Calculated properties

α-cristobalite SiO2(101) with 4.9 single silanols per nm², band of the antisymmetric C-H stretch of CH2 bonded to C and N (2 modes per cell) at the reacting site after the step O-SiMe3* + SiH2(NEt2)2 → O-SiH2(NEt2)* + SiMe3(NEt2) (earlier: SiMe3(NMe2) binds at O-H and loses NMe2 as HNMe2), 1.6 nm² cell / DFT-PBEsol (remark: not checked against measurements; the product may have lower forms) / infrared intensity per cell for polarization perpendicular to the surface 2.0 km/mol